{"formula": "hexagonal ZrB2", "sg": "P6/mmm", "case": "Bi dissolved, chemical potentials bounded by the elemental phases or spontaneous vacancy formation, competing compounds not considered", "xc": "r²SCAN", "remark": "this method missed its lab check; may not be converged with the cell's size; this route is in doubt", "equilibrium activation energy of diffusion by Zr vacancies, from its most stable site (Zr-rich) [eV]": 10.06, "equilibrium activation energy of diffusion by Zr vacancies, from its most stable site (B-rich) [eV]": 6.77}